Simulation summary

Crystal; Symmetry; Case; Method; Remark; Result
Hg3As4O12I2; C2/m; -; r2SCAN+rVV10; -; net magnetization 0.0 μB/atom
Hf2Ti; P63/mmc; -; DFT (r2SCAN); -; volume per atom 21 Å³/atom
Sr3Sc2Si3O12; Ia-3d; hydrogen interstitial; DFT (r2SCAN); -; "effective volume of one added hydrogen atom 7.8 Å^3; difference in total cell magnetic moment (with minus without one interstitial H atom) 0.89 Bohr magnetons"
Mg2PtGa; F-43m; -; DFT (r2SCAN); -; volume per atom 16 Å³/atom
Sr3Ni4; P31m; (0001) surface plane; RPBE; -; "E_ads(H) from RPBE -0.65 eV; DFT-RPBE CO adsorption energy -0.54 eV; relative adsorption energy Ead(H) − Ead(CO) at the RPBE level -0.10 eV"
Ta6Mo5Pt; Immm; (123) surface plane; DFT (r2SCAN); -; E_surf 2.9 J m⁻²
Y3Pd3Ga8; Immm; -; DFT (r2SCAN); -; computed E_gap 0.0 eV
Y6C5; P-3m1; -; r2SCAN+rVV10; -; net magnetization 0.0 μB/atom
Lu3MgCo7Ga; R3m; -; DFT (r2SCAN); -; formation enthalpy -0.2 eV atom⁻¹
Ti9Si5Te2; P42/mcm; -; DFT (r2SCAN); -; volume per atom 16 Å³/atom
MgAl15Hf7AsO40; Pm; -; r2SCAN0; -; formation enthalpy -3.3 eV atom⁻¹
NdAgO2; R-3m; -; hybrid DFT (HSE06); 4f levels left out; computed minimum direct band gap 4.22 eV
Sc5GaS4; I4/m; -; DFT (r2SCAN); -; formation enthalpy -1.8 eV atom⁻¹
Cu4Ge; I4/m; -; DFT (r2SCAN); -; "ρ_calc 8.94 g cm⁻³; E_hull (compound itself excluded from the hull) 16 meV per atom; cohesive energy 3.87 eV atom⁻¹; density of states at the Fermi level 0.25 per eV per atom"
Na2LiBa4AgTe4F4; P222; (100) surface; r2SCAN+rVV10; -; E_surf 0.7 J m⁻²
Ag9Te4; I4122; -; r2SCAN+rVV10; -; computed E_gap 0.0 eV